Q: What does r2SCAN+U and HSE06 give for FeGeSbO6 (space group P-31c)?
A: The optical permittivity ε_opt is 4.50, the ionic dielectric constant ε_ion is 12.1, the optical refractive index is 2.12, the linear birefringence is 0.057, the optical reflectivity at photon energies below Eg is 0.129 and the αel is 12.1 Å³ per formula unit.

Task: estimate the r2SCAN+U and HSE06 result for SrFe3O(PO4)3 (space group P21/m).
Answer: optical permittivity ε_opt 3.35, ionic dielectric constant ε_ion 6.86, optical refractive index 1.83, linear birefringence 0.048, optical reflectivity at photon energies below Eg 0.086 and αel 25.9 Å³ per formula unit

Task: estimate the DFT-r2SCAN result for AgMg2GaS4 (space group I-42m).
Answer: optical permittivity ε_opt 4.77, ionic dielectric constant ε_ion 2.55, optical refractive index 2.18, linear birefringence 0.063, optical reflectivity at photon energies below Eg 0.138 and αel 23.5 Å³ per formula unit

Q: What does r2SCAN and PBEsol+U give for Mn2Hf3S8 (space group C2/m)?
A: The optical permittivity ε_opt is 9.04, the ionic dielectric constant ε_ion is 15.3, the optical refractive index is 3.01, the linear birefringence is 0.323, the optical reflectivity at photon energies below Eg is 0.251 and the αel is 48.5 Å³ per formula unit.

Q: What does DFT-HSE06 give for NaCl-type CdS?
A: The optical permittivity ε_opt is 7.39, the optical refractive index is 2.72, the linear birefringence is 0.000, the optical reflectivity at photon energies below Eg is 0.214 and the αel is 6.59 Å³ per formula unit.
Experimentally, CdS (P63mc) has an electronic permittivity of 5.32 and a size of the birefringence of 0.014 (single crystal, at 550 nm). Experimentally, CdS (greenockite, P63mc) has a refractive index of 2.506 (at 589 nm).

Q: What does DFT-HSE06 give for Ca3MgO4 (space group P4/mmm)?
A: The optical permittivity ε_opt is 3.32, the optical refractive index is 1.82, the linear birefringence is 0.010, the optical reflectivity at photon energies below Eg is 0.085 and the αel is 10.7 Å³ per formula unit.

Task: estimate the r2SCAN and r2SCAN+rVV10 result for BaGaAlSe4 (space group P4/nbm).
Answer: optical permittivity ε_opt 5.18, ionic dielectric constant ε_ion 3.40, optical refractive index 2.28, linear birefringence 0.197, optical reflectivity at photon energies below Eg 0.152 and αel 27.8 Å³ per formula unit

Q: What does DFT-r2SCAN give for W2O3(PO4)2 (space group Pnma)?
A: The optical permittivity ε_opt is 3.58, the ionic dielectric constant ε_ion is 8.02, the optical refractive index is 1.89, the linear birefringence is 0.086, the optical reflectivity at photon energies below Eg is 0.095 and the αel is 21.9 Å³ per formula unit.

Q: What does DFT-HSE06 give for Sc4In2O9 (space group P-3c1)?
A: The optical permittivity ε_opt is 4.03, the optical refractive index is 2.01, the linear birefringence is 0.056, the optical reflectivity at photon energies below Eg is 0.112 and the αel is 21.7 Å³ per formula unit.

Task: estimate the DFT-HSE06 result for Zr11VO24 (space group Pmm2).
Answer: optical permittivity ε_opt 4.85, optical refractive index 2.20, linear birefringence 0.115, optical reflectivity at photon energies below Eg 0.141 and αel 54.1 Å³ per formula unit

Q: What does r2SCAN and r2SCAN+rVV10 give for SbPO4 (space group P21/m)?
A: The optical permittivity ε_opt is 3.50, the ionic dielectric constant ε_ion is 12.8, the optical refractive index is 1.87, the linear birefringence is 0.165, the optical reflectivity at photon energies below Eg is 0.092 and the αel is 8.77 Å³ per formula unit.

Task: estimate the DFT-HSE06 result for Nb-1212 (Sr2GdCu2NbO8) (space group I4/mcm).
Answer: optical permittivity ε_opt 4.78, optical refractive index 2.19, linear birefringence 0.158, optical reflectivity at photon energies below Eg 0.138 and αel 23.1 Å³ per formula unit

Q: What does r2SCAN+rVV10 and HSE06 give for delafossite KCeS2?
A: The optical permittivity ε_opt is 4.32, the ionic dielectric constant ε_ion is 6.50, the optical refractive index is 2.08, the linear birefringence is 0.252, the optical reflectivity at photon energies below Eg is 0.123 and the αel is 14.0 Å³ per formula unit.

Q: What does DFT-HSE06 give for Co2(TeO3)Cl2 (space group P21/m)?
A: The optical permittivity ε_opt is 3.99, the optical refractive index is 2.00, the linear birefringence is 0.182, the optical reflectivity at photon energies below Eg is 0.111 and the αel is 15.7 Å³ per formula unit.

Q: What does DFT-r2SCAN give for Sr4Al6O12S (space group I-43m)?
A: The optical permittivity ε_opt is 2.68, the ionic dielectric constant ε_ion is 6.59, the optical refractive index is 1.64, the linear birefringence is 0.000, the optical reflectivity at photon energies below Eg is 0.058 and the αel is 34.2 Å³ per formula unit.

Task: estimate the r2SCAN and r2SCAN+rVV10 result for CsLiBr2 (space group P4/nmm).
Answer: optical permittivity ε_opt 2.80, ionic dielectric constant ε_ion 3.83, optical refractive index 1.67, linear birefringence 0.022, optical reflectivity at photon energies below Eg 0.063 and αel 11.5 Å³ per formula unit